r²SCAN+rVV10 gives a (102)-oriented Bi1 Sb1 Se3 surface (Pnma) (Se-terminated, with Bi beneath, from the bulk band edges) an ionization potential of 5.35 eV.

HSE06 predicts that a (100)-oriented Bi1 Sb3 Te6 surface (Cm) (terminated by 2 Te, with Sb beneath, from the bulk band edges) has an ionization potential of 4.88 eV.

r²SCAN+rVV10 gives the (011) surface of K2CdSb(SH)S3 (P-1) (ending in K over SH and S, from the bulk band edges) an ionization potential of 4.51 eV.

r2SCAN predicts that a (104)-oriented Ge5 Ir4 surface (P-4c2) (Ge-terminated, with Ge and Ge beneath, from the bulk band edges) has an ionization potential of 4.69 eV.